[rev-vdW-DF2] (101)-oriented alpha-cristobalite SiO2 with 4.9 Q3 Si-OH surface sites per nm², band of the bend of CH bonded to two C and Hf (mixed with the bend of OH bonded to Si; skeletal bend at CH bonded to two C and Hf; the 5th highest in wavenumber of 5 such; 9 modes per cell) at the reacting site after the step O-Hf(C5H5)2Cl* + H2O → O-Hf(C5H5)2(OH)* + HCl (earlier: HfCp2Cl2 binds at O-H and loses Cl as HCl), simulation cell of 1.6 nm² (remark: not checked against measurements; the product may have lower forms): integrated IR absorption intensity per cell, polarised along the surface normal = 77 km/mol